Simulation summary

Q: What does rev-vdW-DF2 give for the band of the bend of OH bonded to Si (mixed with the motion of the slab's own bonds; Si-O stretch of OH bonded to Si; the 3rd highest in wavenumber of 3 such; one mode per cell) at the reacting site after the step Mo(CO)6 → Mo(CO)5* + CO on low-cristobalite SiO2(101) (single-silanol coverage: 4.9 nm⁻²) (A_cell = 1.6 nm²) (remark: not checked against measurements; the product may have lower forms; less sure, as it couples to atoms that were held)?
A: The absolute IR intensity A per cell (E-field perpendicular to the surface) is 35 km/mol.

Task: estimate the r2SCAN+rVV10 result for the band of the antisymmetric deformation of SiH3 bonded to Ge (2 modes per cell) at the reacting site after the step SiH4(g) → SiH3* + H* (at two bonded surface atoms (bare Ge and bare Ge)) on otherwise H-saturated Si(110) surface (A_cell = 1.3 nm²) (remark: not checked against measurements; this method's intensities are noisy on Si and Ge, and weak ones by twofold or more; the product may have lower forms).
Answer: absolute IR intensity A per cell (E-field perpendicular to the surface) 3.4 km/mol